Calculated properties

Cu2ZnGeSTe3 (Amm2) by SOGGA11 (remark: doubtful: it relaxed to a cell whose proportions differ from the given one's by over 8%) → volume 24.7 Å³ per atom
Sb2B2PAs3 (Cm) by DFT (r2SCAN) → volume 21.1 Å³ per atom
SrCaTi4O10 (P1), -2% biaxial strain in the (100) plane by DFT-PBEsol → volume 12.5 Å³ per atom
C2F3N (P21/c), at 1.5 GPa by r2SCAN+D3(BJ) → volume 12.6 Å³ per atom